First-principles data

When the reaction [C4H7O2]* + Hf(NMe2)4 → NMe2* + [C4H7O2]Hf(NMe2)3 (Hf(NMe2)4 = tetrakis(dimethylamido)hafnium) at a full inhibitor layer of butanoic acid (bound by nPrCOOH + NH2* → C4H7O2* + NH3; 4.3 per nm²), less one molecule per cell, on a-Si₃N₄ with 4.3 NH₂/nm² and 4.3 NH/nm² (1.16 nm² supercell) is calculated with ωB97M-V//r²SCAN+rVV10 (remark: not checked against measurements; a higher saddle may lie on the way; its edge-sharing tetrahedra may be unusually reactive; one patch of a glass that a learned potential made; the slab has a lower form), the TS energy relative to separated reactants is 1.95 eV and the activation barrier from the adsorbed state is 2.78 eV. We ran ωB97M-V//r²SCAN+rVV10 on the reaction O-H* + GaCl3 → O-GaCl2* + HCl on amorphous SiO2 with 4.1 OH per nm² (1.45 nm² cell) (remark: r2SCAN+rVV10 missed its lab check on barriers; one patch of a glass that a learned potential made; the reference surface relaxed to a lower form; the slab has a lower form) and found that its TS energy relative to separated reactants is -0.38 eV. We ran rev-vdW-DF2//r²SCAN+rVV10 on the reaction Mo(CO)6 → Mo(CO)6* (between the inhibitors) at a full inhibitor layer of ethanol (bound by EtOH → C2H5O* + ½ H2; 6.7 per nm²) on W (110), bare (1.48 nm² supercell) (remark: not checked against measurements; the inhibitors move aside, over an unknown barrier; the top may be a constrained point on the way into the layer) and found that its TS energy relative to separated reactants is 2.59 eV and its activation barrier from the adsorbed state is 2.93 eV. When the reaction RuO4 → RuO3* + O* at a full inhibitor layer of methanesulfonic acid (bound by MeSO3H → CH3SO3* + ½ H2; 5.7 per nm²) on Ru (0001), bare (1.57 nm² supercell) is calculated with optB88-vdW//r²SCAN+rVV10 (remark: not checked against measurements; includes a rearrangement of the surface; the inhibitors move aside, over an unknown barrier; the top may be a constrained point on the way into the layer), the TS energy relative to separated reactants is 0.94 eV and the ΔETS = ETS(with inhibitor) − ETS(without inhibitor), best site on each surface is 5.50 eV.